Computed values

r2SCAN+rVV10 run on Li4CuNI2 (Immm) finished: enthalpy of formation = -0.93 eV/atom
DFT-LDA run on TiP2O6F2 (P-3) (remark: doubtful: it includes the strain energy of another functional's geometry) finished: enthalpy of formation = -2.84 eV/atom
vdW-DF run on BaAgSn3 (I4mm) finished: enthalpy of formation = -0.40 eV/atom
MACE-MPA-0 (machine-learned potential) run on ordered Ga0.75Al0.25P0.5Sb0.5 (Pmm2) finished: enthalpy of formation = -0.27 eV/atom
hybrid DFT (HSE06) run on KBC (P-6m2) finished: enthalpy of formation = 0.25 eV/atom
DFT (r2SCAN) run on ordered Ir3Si0.5Ge0.5 (I-42m) finished: enthalpy of formation = -0.24 eV/atom
vdW-DF-C09 run on Au2GeS3 (Cc) finished: enthalpy of formation = -0.09 eV/atom
PET-OMAD-S+D3(BJ) (machine-learned potential) run on ordered LiBa0.5Ca0.5Sb (P-3m1) finished: enthalpy of formation = -1.02 eV/atom
DFT (PBEsol) run on ZrTi2S2Se4 (C2) (remark: doubtful: it includes the strain energy of another functional's geometry) finished: enthalpy of formation = -1.29 eV/atom
DFT-LDA run on CsRbNa2Se2 (P4mm) (remark: doubtful: it includes the strain energy of another functional's geometry) finished: enthalpy of formation = -1.13 eV/atom
DFT (PBEsol) run on SnGeSiO6 (P312) finished: enthalpy of formation = -2.08 eV/atom
DFT (r2SCAN) run on In2BNSb2 (Cm) finished: enthalpy of formation = 0.08 eV/atom